Simulation summary

r2SCAN+rVV10 gives the cubic AuNiSb (110) surface [F-43m] (6.4 Å thick film) a specific surface energy of 1.17 J/m².
r2SCAN gives Mg5Rh6Sn [C2/m] an average DOS within approximately ±0.4 eV of the Fermi level of 0.428 states/eV per atom.